{"compound": "MgO", "space_group": "Fm-3m", "system": "V on Mg's site, neutral, 3 unpaired electrons", "method": "r²SCAN + T-matrix", "remark": "not checked against measurements; leaves out scattering by the defect's spin or reorientation", "lowest resonant phonon-scattering frequency, sharp or broad, from the scattering phase shifts [THz]": 14}
{"compound": "3C-SiC", "system": "carbon-site lead, net charge: +3, number of unpaired electrons: 3", "method": "PBEsol (partly with r²SCAN force constants) + T-matrix", "remark": "not checked against measurements; the defect's scattering is probably a little low; a charged defect's resonance can depend on the cell's size; leaves out scattering by the defect's spin or reorientation; from a small supercell, whose images affect the defect strongly", "lowest resonant phonon-scattering frequency, sharp or broad, from the scattering phase shifts [THz]": 2.3}
{"compound": "β-Si3N4", "space_group": "P63/m", "system": "interstitial P, charge +2, 1 unpaired electron", "method": "PBEsol (partly with r²SCAN force constants) + T-matrix", "remark": "not checked against measurements; the defect's scattering is probably a little low; a charged defect's resonance can depend on the cell's size; leaves out scattering by the defect's spin or reorientation; this method makes the pure crystal's conductivity far too high", "lowest resonant phonon-scattering frequency, sharp or broad, from the scattering phase shifts [THz]": 3.8}
{"compound": "diamond (C)", "system": "substitutional silicon, neutral charge state", "method": "HSE06 (partly with r²SCAN force constants) + T-matrix", "remark": "not checked against measurements", "lowest resonant phonon-scattering frequency, sharp or broad, from the scattering phase shifts [THz]": 14}